{"formula": "In6P4SbAs", "sg": "Cm", "case": "+3% biaxial strain in the (010) plane, other dimensions held", "xc": "EV93", "theoretical E_gap [eV]": 0.00}